Compound  System  Functional  Remark  Result
alpha-cristobalite SiO2 (101) surface carrying 4.9 × 10¹⁴ single silanols/cm²  band of the antisymmetric C-H stretch of CH3 bonded to N (the lower in wavenumber of 2 such; 6 modes per cell) at the reacting site after the step Hf-O-H* + Hf(NMe2)4 → Hf-O-Hf(NMe2)3* + HNMe2 (earlier: HfCl4 binds at O-H and loses Cl as HCl, then H2O replaces the grafted group's Cl with OH, releasing HCl (three times)), 1.6 nm² cell  r²SCAN+rVV10  the product may have lower forms  mean length of the stretching bonds 1.101 Å; Cartesian force constant between the bond's two atoms (along the bond) 27.5 eV/Å²
Si(100)-(2×1), with one H on each dimer atom  band of the C-C stretch of CH3 bonded to C (mixed with the rock of CH3 bonded to C; the higher in wavenumber of 2 such; one mode per cell) at the reacting site after the step Si-H* + Ru(EtCp)(dmpd) → Si-Ru(EtCp)* + Hdmpd (dmpd = 2,4-dimethylpentadienyl), 1.2 nm² cell  rev-vdW-DF2  the product may have lower forms  mean length of the stretching bonds 1.527 Å